Calculated properties

When HgGeSb2 (space group R3m) (-0.8% uniaxial strain along [0001]) is calculated with MACE-MPA-0 (machine-learned potential), the energy relative to the unstrained structure is 0.232 meV per atom and the σ_uniaxial (tensile > 0) is -0.276 GPa.

We ran GGA-PBE on Sr2BiAsO6 (space group I4/m) (-4.5% biaxial strain in the (001) plane) (remark: doubtful) and found that its hole eff. mass (directional harmonic avg.) is 1.528 m₀.

When In3ScAl2N6 (space group P31m) (-2.4% uniaxial strain along [11-20]) is calculated with HSEsol, the theoretical Eg is 2.14 eV.

When KMgSb (space group P4/nmm) (-1.5% biaxial strain in the (001) plane) is calculated with LDA, the out-of-plane strain ε⊥ for the (001) orientation is 1.169 %.

We ran r²SCAN on Mg6Zn2GaN (space group P4/mmm) (remark: doubtful) and found that its density of states within about 0.2 eV of the Fermi energy is 0.421 states/eV per atom.

We ran PET-MAD-S 1.6 (machine-learned potential) on SnSi3C4 (space group Cm) (remark: without LO-TO splitting) and found that its top zone-centre optical mode is 843 cm-1.

We ran SevenNet-0 (machine-learned potential) on Ti2Mo9Cu (space group C2/m) (+3.38% shear strain between [100] and [001]) and found that its energy relative to the unstrained structure is 1.949 meV per atom and its shear component of the stress tensor is 1.176 GPa.

When TaC (tantalum carbide) (space group F-43m) is calculated with r²SCAN (remark: doubtful: it includes the strain energy of another functional's geometry), the ΔE relative to the B1 phase is 559.7 meV per atom.